At the r2SCAN level, Mg2RhAl3 intermetallic (space group R-3m, #166) (at p = 15 GPa) shows a volume per atom of 14.8 Å³/atom.